Computed values

crystal	space group	case	theory	remark	result
orthorhombic Hf2ZrPtAu2Al3	Amm2	(010) facet, terminated by half a layer of Al, with ZrPtAl beneath	r2SCAN	-	E_vac − EF 4.06 eV
orthorhombic Si2N2O	Cmc2_1	interstitial hydrogen atom paired with carbon replacing nitrogen	HSE06	C_N–H_i(-2) is lower with its parts further apart; shallow levels aren't counted	minimum stable charge -2 e
monoclinic LiGeTaO5	C2/c	(11-2) facet, O-terminated, with O and Li beneath, from the bulk band edges	HSE06	-	E_vac − E_CBM 3.25 eV
orthorhombic SrAlB3O7	Cmme	(221) facet, terminated by half a layer of O, with half a layer of O and BO beneath, from the bulk band edges	r2SCAN	-	E_vac − E_CBM 1.54 eV
monoclinic calcium manganese hafnium oxide (Ca2MnHfO6)	P2_1/c	(010) facet, O-terminated, with O and Ca beneath, from the bulk band edges	HSE06	-	ionization energy 7.60 eV
monoclinic Ba2P2S6	P2_1/c	arsenic replacing sulfur, 4e Wyckoff site, (x, y, z) = (0.31, 0.53, 0.25)	r2SCAN+rVV10 with HSE06 band edges	-	0–0 transition energy for electron capture starting from charge state 0 2.36 eV; dFC (electron capture, initial charge state 0) 0.47 eV; mean phonon energy ħω for electron capture at q = 0 37 meV; lower limit of the Huang-Rhys parameter for electron capture at q = 0 12.8; classical nonradiative multiphonon (NMP) barrier for electron capture in charge state 0 1.93 eV; Eem (radiative e⁻ capture, initial charge 0) 1.90 eV
triclinic lanthanum osmium iodide (La6OsI10)	P-1	(011) facet, I-terminated, with I (out of LaI), I, La (out of LaI), La and La beneath	r2SCAN+rVV10	-	shift of the outer I atoms toward the vacuum, relative to the slab midplane 0.02 angstrom
Ba3Ti2S7	I4/mmm	(110) surface, ending in half a plane of S over Ba3Ti2S3, from the bulk band edges	r2SCAN	-	E_vac − E_CBM 5.44 eV
orthorhombic hafnium oxide (HfO2)	Pca2_1	tantalum replacing hafnium paired with magnesium replacing hafnium	HSE06	-	pair binding energy (Fermi energy at mid-gap, energy released on pairing) 0.50 eV
In4AsP3	Amm2	S on P's site, site 4d at 0 0.25 0.62, in the growth that favours it most	r2SCAN+rVV10 with HSE06 band edges	-	formation energy (charge +1, Fermi level at VBM) -0.60 eV; formation energy (charge 0, Fermi level at VBM) 0.49 eV
MgCdTe2	P3m1	(11-20) surface, ending in MgCdTe2 over MgCdTe2	r2SCAN+rVV10	-	scalar surface stress ½ Tr f (positive if tensile) 0.3 N/m
trigonal ordered CaBr1.5Cl0.5	P-3m1	-	r2SCAN+rVV10	-	first-neighbor distance r(Ca–Cl) 2.76 angstrom; first-neighbor distance r(Ca–Br) 2.88 angstrom
scheelite-type KTcO4	-	nitrogen replacing oxygen	HSE06	-	acceptor ionization energy (0/−) 2.87 eV; (0/−) thermodynamic transition level below the conduction band edge 1.90 eV
trigonal BiB2O4F	P3_2	tin replacing bismuth	r2SCAN with HSE06 band edges	-	FWHM at room temperature of the luminescence from electron capture by a centre of charge 0 0.79 eV
DyMoO4Cl	C2/m	(001) surface, ending in O over Mo, from the bulk band edges	HSE06	4f levels left out	E_vac − E_CBM 4.98 eV
layered hexagonal MgMoN2	-	cobalt replacing magnesium, in the growth regime where the defect forms most readily	r2SCAN with HSE06 band edges	-	defect formation energy at mid-gap 1.13 eV